Crystal & Space group & System & Theory & Remark & Result \\
\hline
BaCu & #194 & (10-10)-oriented surface, 7.8 Å film & DFT (PBE) & - & DOS near E$_{F}$ (about ±0.2 eV) 0.830 states/eV per atom \\
D019 Zr$_{3}$Al & - & - & optB86b-vdW & - & DOS near E$_{F}$ (about ±0.2 eV) 0.843 states/eV per atom \\
AlB2-type hafnium diboride & #191 & (11-20)-oriented surface, 6.3 Å film & DFT (r2SCAN) & - & DOS near E$_{F}$ (about ±0.2 eV) 0.326 states/eV per atom \\
niobium diselenide & #194 & two-dimensional (2D) nanosheet, 1 layer & DFT (PBE) & - & DOS near E$_{F}$ (about ±0.2 eV) 0.877 states/eV per atom \\
Ni$_{2}$GaSb & #31 & (100)-oriented surface, 7.3 Å film & DFT (PBEsol) & - & DOS near E$_{F}$ (about ±0.2 eV) 0.752 states/eV per atom \\
NiAl & R-3m & - & DFT (PBEsol) & - & DOS near E$_{F}$ (about ±0.2 eV) 0.392 states/eV per atom; Fermi velocity averaged over the Fermi surface 6.422 10⁵ m/s \\
MoGe & #198 & (001)-oriented surface, 9.9 Å film & DFT (PBEsol) & - & DOS near E$_{F}$ (about ±0.2 eV) 0.704 states/eV per atom \\
MnP-type nickel monosilicide & #62 & (100)-oriented surface, 7.8 Å film & DFT (PBEsol) & - & DOS near E$_{F}$ (about ±0.2 eV) 0.563 states/eV per atom \\
Ti$_{2}$NbN$_{3}$ & #139 & (001)-oriented surface, 19.4 Å film & DFT (PBE) & - & DOS near E$_{F}$ (about ±0.2 eV) 0.448 states/eV per atom \\
RuCo$_{3}$Al$_{4}$ & #123 & (110)-oriented surface, 10.1 Å film & DFT (PBEsol) & - & DOS near E$_{F}$ (about ±0.2 eV) 0.745 states/eV per atom \\
HfNbCN & P3m1 & - & DFT (PBEsol) & - & DOS near E$_{F}$ (about ±0.2 eV) 0.176 states/eV per atom; Fermi velocity averaged over the Fermi surface 4.974 10⁵ m/s \\
zirconium monosilicide & - & (010)-oriented film, about 8 Å thick & WC & - & DOS near E$_{F}$ (about ±0.2 eV) 0.469 states/eV per atom \\
C14 HfAl$_{2}$ & - & (10-10)-oriented surface, 13.6 Å film & DFT (PBE) & - & DOS near E$_{F}$ (about ±0.2 eV) 0.466 states/eV per atom \\
Nb2CO & P-6m2 & (11-20) surface, 6.0 Å film & DFT-LDA & - & DOS near E$_{F}$ (about ±0.2 eV) 0.719 states/eV per atom \\
Co$_{2}$NiSi$_{6}$ & #164 & (11-20)-oriented surface, 5.7 Å film & DFT (PBE) & - & DOS near E$_{F}$ (about ±0.2 eV) 0.528 states/eV per atom \\
fluorite-type nickel disilicide & - & (111)-oriented surface, 15.5 Å film & DFT-LDA & - & DOS near E$_{F}$ (about ±0.2 eV) 0.324 states/eV per atom \\
hafnium carbide & - & (001)-oriented film, about 12 Å thick, with V for the outermost Hf & DFT (PBEsol) & doubtful & DOS near E$_{F}$ (about ±0.2 eV) 0.241 states/eV per atom \\
h-TiAl$_{2}$ & - & - & DFT (PBEsol) & - & DOS near E$_{F}$ (about ±0.2 eV) 0.441 states/eV per atom \\
FeCoB$_{2}$ & #31 & (100)-oriented surface, 4.5 Å film & DFT (PBE) & - & DOS near E$_{F}$ (about ±0.2 eV) 0.633 states/eV per atom; spin polarization near E$_{F}$ -31.33 %; maximum spin magnetic moment on a single atom 1.863 μB \\
Ti$_{2}$Mo$_{2}$CN & #44 & (100)-oriented surface, 4.2 Å film & DFT (PBEsol) & - & DOS near E$_{F}$ (about ±0.2 eV) 0.932 states/eV per atom \\
Mo3Ag2 & C2/m & - & DFT (PBEsol) & - & DOS near E$_{F}$ (about ±0.2 eV) 0.615 states/eV per atom \\
TaRu & #166 & (11-20)-oriented surface, 4.4 Å film & DFT (PBEsol) & - & DOS near E$_{F}$ (about ±0.2 eV) 1.143 states/eV per atom \\
Si2CGe & P3m1 & (11-20) surface, 10.3 Å film & DFT (PBEsol) & - & DOS near E$_{F}$ (about ±0.2 eV) 0.192 states/eV per atom \\
lanthanum hexaboride & #221 & (110)-oriented surface, 5.8 Å film & DFT (PBE) & - & DOS near E$_{F}$ (about ±0.2 eV) 0.464 states/eV per atom \\